We ran PBEsol ΔSCF on HSE06 geometries on an O atom (bonded to 4 Al at 1.87 to 2.20 Å; 4.7 Å from the defect's centre; 4.0 Å into the amorphous Al2O3 from the interface at the C face (000-1) of 4H-SiC) at an O vacancy (charge +2; 1.8 Å into the amorphous Al2O3 from the interface at the C face (000-1) of 4H-SiC) in a stack of heterostructure of Al2O3 on 4H-SiC with (0001) substrate orientation (remark: atoms' shifts narrowly missed their lab check; one small model of the interface; includes a wider rearrangement of the stack; atoms move off their sites) and found that its O 1s BE shift vs. the same atom without the defect is 1.70 eV, its initial-state term of ΔEB(O 1s) relative to the same atom in the defect-free model is 1.82 eV and its final-state contribution to the O 1s core-level shift relative to the same atom without the defect is -0.12 eV. We ran RPBE on r²SCAN geometries on interstitial V in amorphous Ta40W35Si25 (largest interstitial voids as initial sites, relaxed, arithmetic mean over sites) (remark: not checked against measurements; a learned potential made the glass; the glass settled further at some sites) and found that its solution energy relative to bulk V is 0.57 eV. When the aqueous cleavage of the Zr-N bond of Zr(OH)3-NH2 (a cluster model of the oxidised surface of a nitride of Zr) by water (3 further explicit waters, in pure water, hydrolysis) is calculated with ωB97M-V/SMD//B3LYP-D4 (remark: this method missed its lab check; includes the metal's uptake of water; the metal may hold too few waters), the ΔG(separated reactants → product complex) at 25 °C is -93.2 kJ/mol. When a defect pair of Ga replacing Si and a F interstitial in 4H-silicon carbide (4H polytype, charge -1, spin 1/2, on the hexagonal site of Si, about C1 symmetry, nucleus: C with 3 Si at 1.83 to 1.89 Å, with the most spin) is calculated with hybrid DFT (HSE06) (remark: this charge is never the stable one), the carbon-13 contact hyperfine coupling is 61.2 MHz, the ¹³C anisotropic hyperfine parameter b (A∥ = a + 2b) is 57.2 MHz, the N↑ − N↓ in the atom's Voronoi cell is 0.621 electrons, the spin-up minus spin-down s occupation in the atom's PAW sphere is 0.020 electrons and the PAW-sphere p spin population of the atom is 0.320 electrons. When an O atom (bonded to 1 In and 3 Ga; to 1 In and 2 Ga without the defect; 3.20 Å from the defect) at an O vacancy holding two H (charge +2; as one H on metal and a hydroxyl; the missing O was bonded to 2 Ga and 1 Zn; nearest metals Ga at 1.8 Å, Ga at 1.9 Å, Zn at 2.6 Å, Ga at 2.9 Å and Ga at 3.7 Å) in amorphous In-Ga-Zn oxide (In:Ga:Zn = 1:4:1) is calculated with DFT (r2SCAN) (remark: not checked against measurements; a learned potential made the glass; without the cell's charged background, about 0.2 eV higher per unit of positive charge; with the core hole its sign may differ), the initial-state O 1s core-level shift (CLS) from the mean O binding energy in the defect-free film is 0.75 eV and the initial-state O 1s core-level shift (CLS) from the same atom's binding energy in the pristine structure is 0.90 eV. When an O atom (bonded to 1 In, 1 Ga and 1 Zn; 3.58 Å from the defect) at an O vacancy (charge +2; the missing O was bonded to 1 In, 1 Ga and 2 Zn; nearest metals Zn at 1.9 Å, Ga at 2.0 Å, Zn at 2.4 Å, In at 2.5 Å and Ga at 3.2 Å) in InGaZnO4 in the amorphous phase is calculated with HSE06 on r²SCAN geometries (remark: such values missed their lab check; a learned potential made the glass), the oxygen-17 quadrupolar coupling C_Q is 5.39 MHz. We ran r²SCAN+rVV10//rev-vdW-DF2 on the reaction SiH3N(CH3)2* → N(CH3)2* + SiH3* on Co/Si-terminated CoSi(100) precovered with 0.6 iPr-dad per nm² (1.56 nm² cell, iPr-dad: 1,4-diisopropyl-1,4-diazabutadiene) (remark: the same calculation in rev-vdW-DF2 missed its lab check on clean surfaces' barriers; the energy of spin polarization is rev-vdW-DF2's; only an estimate, as no saddle converged; the slab's lower magnetic state isn't used) and found that its transition-state energy relative to the gas-phase reactant is -0.94 eV. We ran LAK on r²SCAN geometries on an O atom (bonded to 2 In and 2 Ga; to 2 In and 1 Ga without the defect; 3.80 Å from the defect) at an O vacancy holding two H (charge +2; as one H on metal and a hydroxyl; the missing O was bonded to 3 Ga; nearest metals Ga at 1.8 Å, Ga at 2.3 Å, Ga at 2.7 Å, Ga at 3.0 Å and Ga at 3.0 Å) in amorphous In-Ga-O with In:Ga = 1:2 (remark: such values missed their lab check; a learned potential made the glass) and found that its oxygen-17 quadrupolar coupling C_Q is -2.17 MHz. When gas-phase ligand exchange between MoH(O)2F and SiH4 to form MoH2(O)2 and SiH3F is calculated with r²SCAN-D4//ωB97X-D3(BJ) (remark: not checked against measurements), the activation enthalpy ΔH‡ at 298 K for the singlet pathway from isolated reactants is 60.1 kJ/mol. When the reaction AlH3(N(CH3)3)* → AlH3* + N(CH3)3* on Al/Sc-terminated Al3Sc(111) precovered with 2.5 acac per nm² (2.03 nm² cell, acac: acetylacetonate) is calculated with rev-vdW-DF2 (remark: this method missed its lab check on clean surfaces' barriers; the barrier may be too high, as the path starts above the reactants' lowest state; the clean surface's cell may differ in width), the coverage-induced shift of the transition-state energy from its clean-surface value, both relative to the gas phase is 1.27 eV. We ran r²SCAN on HSE06 geometries on a defect pair of Ca replacing Ga and Fe replacing Ga in gallium nitride (GaN) (charge 0, spin 2, about Cs symmetry, nucleus: N with 1 Fe at 1.82 Å, 2 Ga at 1.96 Å and 1 Ca at 2.28 Å, 1.82 Å from the atom with the most spin) and found that its ¹⁴N nuclear quadrupole coupling constant is 1.74 MHz and its N↑ − N↓ in the atom's Voronoi cell is 0.058 electrons. We ran rev-vdW-DF2 on the band of the Ge-H stretch of GeH2 bonded to two Si (the higher in wavenumber of 2 such; one mode per cell) at the reacting site before the step Cl* + H* → HCl(g) (with one atom from each of two neighbouring top atoms that aren't dimerised (GeH-Cl and GeH-H); each site atom also has an outer H) on Si (001) (2×1 phase, H-capped elsewhere) (in-plane cell area of 2.4 nm²) (remark: not checked against measurements) and found that its IR intensity per cell with the field normal to the surface is 1.7 km/mol.